Calculated properties

According to GGA-PBEsol, ZnAuMg (Imma) has a density of states within about 0.2 eV of the Fermi level of 0.252 states/eV per atom, a Drude plasma energy (mean over directions) of 6.348 eV and a resistivity times mean free path, ρλ (mean over directions) of 12.97 10⁻¹⁶ Ω m².

According to GGA-PBEsol, Zr3La (Cmmm) has a density of states within about 0.2 eV of the Fermi level of 1.343 states/eV per atom, a mean Fermi velocity of 3.636 10⁵ m/s, a Drude plasma energy (mean over directions) of 5.157 eV and a resistivity times mean free path, ρλ (mean over directions) of 8.155 10⁻¹⁶ Ω m².